formula  system  theory  remark  result
transition state of the gas-phase reaction MoOF4 + Si(OH)(CH3)(OSiH3)2 → MoO(OSi(CH3)(OSiH3)2)F3 + HF  singlet path; second reactant: a molecular model of a silanol beside a methyl; surface modeled: a low-k organosilicate  ωB97X-V  -  interatomic distance R(Mo-F) of the cleaving bond 2.17 Å; Mayer bond order for the Mo-F bond being cleaved 0.44; interatomic distance R(H-O) of the cleaving bond 1.17 Å; Mayer bond order for the H-O bond being cleaved 0.49; length of the developing molybdenum–oxygen bond 2.04 Å; BO_Mayer(Mo–O) of the forming bond 0.64
HCHO(ads) → CH2(ads) + O(ads) on CoSi(100) with mixed Co/Si termination  -  optB88-vdW//rev-vdW-DF2  the same calculation in rev-vdW-DF2 missed its lab check  forward activation barrier from the adsorbed reactant 0.61 eV; ETS − E(gas-phase reactant) -0.84 eV
wurtzite GaN with Zn on 4.17% of the cation sites and O on 4.17% of the anion sites  stress-free, one quasi-random Ga46Zn2N46O2 cell  DFT (PBEsol)  not checked against measurements  cell length a 3.185 Å; unit-cell edge c 5.189 Å
(010)-oriented NiSi (Pnma axes, b shortest) with 28.3 hydrogen atoms per square nanometer adsorbed on its previously bare surface  lateral cell area of 1.13 nm²  r2SCAN+rVV10  a rebuilt layer, which a real surface needn't reach; the starting surface has a lower form  mean Bader charge before modification of surface Ni bonded to 1 H of the added atoms -0.55 e; mean Bader charge of surface Ni bonded to 1 added H, after modification -0.42 e; mean interatomic distance, prior to modification, along the Ni–Si back bonds that stay intact, for surface Ni binding 1 added H 2.338 Å; mean interatomic distance along intact Ni–Si back bonds in the modified surface, for surface Ni binding 1 added H 2.320 Å